rev-vdW-DF2 gives SiH2CH3 adsorbed on Si-terminated MnP-type RhSi(011) (axes b < a < c) precovered with 8.8 Cl per nm² (simulation cell of 1.58 nm² in the surface plane) a nearest-neighbour Si_ads–Rh_surf distance of 2.46 Å, a shortest bond from adsorbate Si to surface Si of 2.84 Å, a nearest-neighbour H_ads–Rh_surf distance of 1.67 Å, a longest C-H bond length in the adsorbate of 1.10 Å, a C–Si bond length in the adsorbate of 1.87 Å and a longest Si-H bond length in the adsorbate of 1.70 Å.